Calculations on Eu2Pt6Si [C2/m] with PBEsol yield a mean density of states in a window of roughly ±0.2 eV centred on E$_F$ of 2.223 states/eV per atom, a spin polarisation of the electronic states near the Fermi level of 83.51 %, a G$_H$ of 57.99 GPa, a Hill-averaged Young's modulus of 156.1 GPa, a largest atomic spin magnetic moment of 6.530 Bohr magnetons and a Voigt-Reuss-Hill Poisson ratio ν$_{VRH}$ of 0.345.
Calculations on orthorhombic Ta-Nb-W-Co compound Ta$_3$NbW$_2$Co$_2$ [Pmm2] (in the Ta$_3$NbW$_2$Ru$_2$ lattice) with HSE12s yield a mean density of states in a window of roughly ±0.2 eV centred on E$_F$ of 0.570 states/eV per atom, a spin polarisation of the electronic states near the Fermi level of 51.48 % and a largest atomic spin magnetic moment of 2.002 Bohr magnetons.